{"formula": "gas-phase EI fragmentation pathway IrHCl2 + e⁻ → IrHCl + Cl⁺ + 2e⁻", "xc": "PBE0-D3(BJ)//ωB97X-D3(BJ)", "remark": "not checked against measurements", "0 K thermochemical threshold energy [eV]": 16.84}
{"formula": "thermal ALD of IrAl on Al/Ir-terminated IrAl(110) from IrCp(CO)2, then AlI3, then H2", "case": "doses: 10 Pa for 2 s then 100 Pa for 10 s then 100 Pa for 10 s, with 5 s purges", "xc": "a mean-field microkinetic model on r2SCAN+rVV10//rev-vdW-DF2 (worse than guessing on published processes)", "remark": "this model missed its lab check; the model has no sink for the precursor's carbon, so any that stays limits growth; no sign that the precursor is stable", "upper bound of the ALD temperature window, 50–400 °C scan [°C]": 400}